r2SCAN meta-GGA gives the (21-31) surface of W6Mo (R-3) an E_surf of 3.48 J/m2.